DFT results

* bismuth oxysulfide (Bi2O2S) (space group Pnnm), (001) face, 7.6 Å film: HISS computed min. direct gap 2.832 eV
* Sr2NH (space group R-3m): HISS computed min. direct gap 3.144 eV
* vacancy-ordered double perovskite K2TiCl6 (space group Fm-3m): HSE06 computed min. direct gap 3.542 eV
* CdBiS2Cl (space group C2/m), (110) face, 11.3 Å film: LDA computed min. direct gap 1.964 eV